{"formula": "(0001) face of graphite", "case": "one impact of a neutral 14 eV Ar atom, target at 0 K, bombarded at 45° to the normal, line of incidence 1.42 and 0.43 Å from two C atoms in the top surface plane, depth zero at the highest host atom, negative on the vacuum side", "xc": "r2SCAN molecular dynamics", "remark": "one trajectory, not a mean", "ΔE_pot(t = 1.3 fs) [eV]": -0.03, "ΔE_pot(t = 9.2 fs) [eV]": 0.13, "ΔE_pot(t = 17.2 fs) [eV]": 0.98, "ΔE_pot(t = 25.7 fs) [eV]": 3.13, "ΔE_pot(t = 31.5 fs) [eV]": 4.31, "ΔE_pot(t = 35.7 fs) [eV]": 4.70}
{"formula": "clean Pt(111)", "case": "one impact of a neutral 14.3 eV Xe atom, target at 0 K, bombarded at 45° to the normal, line of incidence 1.37 and 0.74 Å from two Pt atoms in the top surface plane, depth zero at the highest host atom, negative on the vacuum side", "xc": "r2SCAN molecular dynamics", "remark": "one trajectory, not a mean", "ΔE_pot(t = 83.8 fs) [eV]": 5.10, "ΔE_pot(t = 91.5 fs) [eV]": 3.97, "ΔE_pot(t = 147.8 fs) [eV]": 2.92, "ΔE_pot(t = 202.4 fs) [eV]": 3.12, "ΔE_pot(t = 238.6 fs) [eV]": 3.35, "ΔE_pot(t = 293 fs) [eV]": 2.72}
{"formula": "clean Si(100) (p(2×2), buckled dimers)", "case": "one impact of a neutral 15 eV Ar atom, arriving at 90° to the surface plane, directed at a point 0.1 Å from the highest silicon atom, line of approach 0.10 Å from top Si and 1.82 Å from Si 1.4 Å down from the top, target at 0 K, depths beneath the host's outermost atom, negative toward the vacuum", "xc": "r2SCAN molecular dynamics", "remark": "one trajectory, not a mean", "ΔE_pot(t = 1.3 fs) [eV]": 0.01, "ΔE_pot(t = 8.9 fs) [eV]": 0.18, "ΔE_pot(t = 16.7 fs) [eV]": 1.03, "ΔE_pot(t = 24.9 fs) [eV]": 3.13, "ΔE_pot(t = 32.5 fs) [eV]": 5.77, "ΔE_pot(t = 36.9 fs) [eV]": 4.81}
{"formula": "clean W(110)", "case": "one impact of a neutral 25 eV Cl atom, arriving at 90° to the surface plane, directed at a point 0.1 Å from the highest tungsten atom, line of approach 0.10 Å from top W and 1.48 Å from W 2.1 Å down from the top, target at 0 K, depths beneath the host's outermost atom, negative toward the vacuum", "xc": "r2SCAN molecular dynamics", "remark": "one trajectory, not a mean", "ΔE_pot(t = 34.3 fs) [eV]": -1.24, "ΔE_pot(t = 41.3 fs) [eV]": 1.93, "ΔE_pot(t = 83.8 fs) [eV]": 7.70, "ΔE_pot(t = 293.8 fs) [eV]": 5.97}
{"formula": "Si0.5Ge0.5(100)-(2×1), with one Cl on each dimer atom", "case": "one impact of a neutral 25 eV Ar atom, incident along the normal, on a line that passes 1.58 Å from Cl 1.9 Å above the top and 1.82 Å from Si 2.5 Å below the top, slab at 0 K, depths below the host's highest atom, negative above it", "xc": "r2SCAN molecular dynamics", "remark": "the total energy wasn't well conserved; one trajectory, not a mean", "ΔE_pot(t = 394.2 fs) [eV]": 9.75, "ΔE_pot(t = 562.2 fs) [eV]": 8.10}
{"formula": "bare WC(0001), ending in W", "case": "recoil ejection of C from the surface, C sitting 1.35 Å below the top atom, 6-fold coordinated to substrate W, one run after a 12.58 eV kick straight out along the normal, lateral cell area 0.88 nm², 0 K", "xc": "r2SCAN molecular dynamics", "ΔE_pot(t = 33.83 fs) [eV]": 7.65, "ΔE_pot(t = 40.21 fs) [eV]": 9.00, "ΔE_pot(t = 49.88 fs) [eV]": 10.19, "ΔE_pot(t = 62.4 fs) [eV]": 11.02, "ΔE_pot(t = 74.99 fs) [eV]": 11.42}
{"formula": "bare Au(111)", "case": "recoil ejection of Au from the surface, kick along the outward normal to the Au atom, which has 9 Au-Au bonds to the surface and is outermost, 0.87 nm² cell at 0 K, one trajectory after a recoil of 4.587 eV", "xc": "r2SCAN molecular dynamics", "ΔE_pot(t = 24.65 fs) [eV]": 0.23, "ΔE_pot(t = 51.46 fs) [eV]": 0.76, "ΔE_pot(t = 75.64 fs) [eV]": 1.38, "ΔE_pot(t = 108.41 fs) [eV]": 2.20, "ΔE_pot(t = 144.41 fs) [eV]": 2.94, "ΔE_pot(t = 192.41 fs) [eV]": 3.60}
{"formula": "rearranged form of amorphous Si3N4 with NH2 and NH", "case": "recoil ejection of NH from the surface, kick along the outward normal to the group NH as a whole, which has 2 N-Si bonds to the surface and whose N lies 2.12 Å below the highest atom, 1.16 nm² cell at 0 K, one trajectory after a recoil of 10.53 eV", "xc": "r2SCAN molecular dynamics", "remark": "a learned potential made the glass", "ΔE_pot(t = 57.8 fs) [eV]": 8.26, "ΔE_pot(t = 72.8 fs) [eV]": 8.45, "ΔE_pot(t = 87.8 fs) [eV]": 8.44}
{"formula": "SiO₂ (amorphous, 1.4 free OH/nm²)", "case": "one impact of a neutral 25 eV Ar atom, 0° off-normal, 0 K slab, initial line of flight 0.34 Å from O (z = 0.6 Å) and 1.46 Å from Si (z = 1.2 Å), depth z positive into the slab from the outermost host atom", "xc": "r2SCAN molecular dynamics", "remark": "the total energy wasn't well conserved; one trajectory, not a mean; a learned potential made the glass", "ΔE_pot(t = 1.2 fs) [eV]": -0.02, "ΔE_pot(t = 7.1 fs) [eV]": 0.16, "ΔE_pot(t = 13.1 fs) [eV]": 1.96, "ΔE_pot(t = 19.8 fs) [eV]": 8.48, "ΔE_pot(t = 21.3 fs) [eV]": 8.94, "ΔE_pot(t = 32 fs) [eV]": 9.89}
{"formula": "bare AlN(101̄0) surface", "case": "recoil ejection of N from the surface, N sitting 0.84 Å below the top atom, 4-fold coordinated to substrate Al, one run after a 12.51 eV kick straight out along the normal, lateral cell area 0.93 nm², 0 K", "xc": "r2SCAN molecular dynamics", "ΔE_pot(t = 4.18 fs) [eV]": 1.25, "ΔE_pot(t = 8.67 fs) [eV]": 2.92, "ΔE_pot(t = 12.77 fs) [eV]": 4.66, "ΔE_pot(t = 18.54 fs) [eV]": 6.51, "ΔE_pot(t = 25.34 fs) [eV]": 7.88, "ΔE_pot(t = 32.28 fs) [eV]": 8.82}
{"formula": "initially bare monoclinic HfO2(-111), then modified (O replaced by 2 Br: 3.1 per nm²)", "case": "recoil ejection of Br from the surface, kick along the outward normal to the Br atom, which has 1 Br-Hf bond to the surface and is outermost, 1.31 nm² cell at 0 K, one trajectory after a recoil of 4.961 eV", "xc": "r2SCAN molecular dynamics", "remark": "the fragment may still share charge with the slab where its flight was stopped", "ΔE_pot(t = 15.94 fs) [eV]": 0.69, "ΔE_pot(t = 33.5 fs) [eV]": 1.59, "ΔE_pot(t = 51.5 fs) [eV]": 2.23, "ΔE_pot(t = 72.5 fs) [eV]": 2.72, "ΔE_pot(t = 93.49 fs) [eV]": 2.97}
{"formula": "clean Cu(110)", "case": "recoil ejection of Cu from the surface, kick 25° from the outward normal at a random open azimuth to the Cu atom, which has 7 Cu-Cu bonds to the surface and is outermost, 0.72 nm² cell at 0 K, one trajectory after a recoil of 6.516 eV", "xc": "r2SCAN molecular dynamics", "ΔE_pot(t = 13.26 fs) [eV]": 0.49, "ΔE_pot(t = 26.16 fs) [eV]": 1.20, "ΔE_pot(t = 42.32 fs) [eV]": 2.01, "ΔE_pot(t = 57.3 fs) [eV]": 2.61, "ΔE_pot(t = 78.98 fs) [eV]": 3.25, "ΔE_pot(t = 102.49 fs) [eV]": 3.68}
{"formula": "clean Ru(0001)", "case": "one impact of a neutral 5 eV H atom, arriving at 90° to the surface plane, directed at a point 0.1 Å from the highest ruthenium atom, line of approach 0.10 Å from top Ru and 1.48 Å from Ru 2.0 Å down from the top, target at 0 K, depths beneath the host's outermost atom, negative toward the vacuum", "xc": "r2SCAN molecular dynamics", "remark": "one trajectory, not a mean; leaves out the loss to the electrons, which may be larger", "ΔE_pot(t = 10.3 fs) [eV]": -1.13, "ΔE_pot(t = 55.9 fs) [eV]": 0.13}
{"formula": "clean Al(100)", "case": "recoil ejection of Al from the surface, 1.27 nm² cell at 0 K, one run after an energy transfer of 4.473 eV knocks the outermost Al outward along the normal, initially 8 Al–Al bonds to the surface", "xc": "r2SCAN molecular dynamics", "ΔE_pot(t = 9.34 fs) [eV]": 0.26, "ΔE_pot(t = 19.43 fs) [eV]": 0.77, "ΔE_pot(t = 28.42 fs) [eV]": 1.23, "ΔE_pot(t = 40.16 fs) [eV]": 1.83, "ΔE_pot(t = 53.35 fs) [eV]": 2.43, "ΔE_pot(t = 65.9 fs) [eV]": 2.92}
{"formula": "monolayer MoS₂", "case": "one impact of a neutral 5 eV H atom, incident along the normal, aimed at a point 0.1 Å from the highest Mo atom, on a line that passes 1.77 Å from S at the top and 1.80 Å from S at the top, slab at 0 K, depths below the host's highest atom, negative above it", "xc": "r2SCAN molecular dynamics", "remark": "one trajectory, not a mean", "ΔE_pot(t = 65.2 fs) [eV]": 0.17}